Task: estimate the GGA-PBEsol result for Pb6HfO8 (Fm-3m).
Answer: enthalpy of formation -1.45 eV per atom

Q: What does HSE06 give for Be2Mg2Se3S (Cm, no. 8)?
A: The m_e* is 0.49 m_e.

Q: What does HSE06 give for MoVC (I-42d)?
A: The density of states within about 0.4 eV of the Fermi energy is 0.510 states/eV per atom.

Task: estimate the HSE06 result for LaSnSbS6 (P312).
Answer: calculated direct band gap 1.992 eV and hole conductivity effective mass (directional harmonic mean) 1.400 m_e

Task: estimate the vdW-DF2 result for Na2LiVS2Se2 (P2) (remark: doubtful).
Answer: hole conductivity effective mass (directional harmonic mean) 2.826 m_e

Task: estimate the LDA result for HgInAt4 (I-4, no. 82).
Answer: enthalpy of formation -0.37 eV per atom

Q: What does HSE06+D3(BJ) give for In2Ga2Te3Se3 (Cm, no. 8)?
A: The highest zone-center phonon frequency of the computed cell is 265.6 cm⁻¹ and the ΔH_mix relative to InGaSe3 (Cmc21) and InGaTe3 (Cmc21) is 26.11 meV/atom.

Q: What does PBE0 give for BaAgPO4 (I-4, no. 82)?
A: The calculated band gap is 4.84 eV.

Task: estimate the PET-OMAD-S+D3(BJ) (machine-learned potential) result for TlZnInI2Br4 (C2).
Answer: Voigt–Reuss–Hill shear modulus 6.97 GPa, Hill-averaged Young's modulus 18.99 GPa, Poisson's ratio (Hill) 0.362, longitudinal sound speed in the polycrystalline material 2.417 km s⁻¹, transverse sound velocity v_t of the polycrystalline aggregate 1.123 km s⁻¹ and Debye temperature derived from elastic moduli 118.6 K

Task: estimate the OFR2 result for Zr2Nb (Cmcm, no. 63).
Answer: mean atomic volume 20.9 Å³/atom

Q: What does HSE06 give for LaPtAs (Cmcm, no. 63)?
A: The calculated band gap is 0.00 eV.

Task: estimate the PET-MAD-S 1.6 (machine-learned potential) result for TaIr2Cu (I4/mmm, no. 139) ((001)-plane biaxial strain: +0.8%).
Answer: strain energy E_s 1.205 meV/atom and mean in-plane stress σ_∥ (positive = tensile) 1.726 GPa

Q: What does r²SCAN give for Ba3In2As3P (C2, no. 5) (external pressure of 1 GPa)?
A: The lowest zone-center optical phonon frequency (negative if imaginary) is 42.28 cm⁻¹.

Q: What does r2SCAN+D3(BJ)+SOC give for Cu3Ge (Pm-3m)?
A: The mean atomic volume is 12.1 Å³/atom.

Q: What does r2SCAN+D3(BJ)-ATM give for Sc2ZrGaO (P4/mmm, no. 123)?
A: The mean atomic volume is 16.4 Å³/atom.

Q: What does LDA give for Cu5In (C2/m, no. 12) ((001)-plane biaxial strain: +1.5%)?
A: The density of states within about 0.2 eV of the Fermi energy is 0.292 states/eV per atom, the strain energy E_s is 5.144 meV/atom and the mean in-plane stress σ_∥ (positive = tensile) is 4.131 GPa.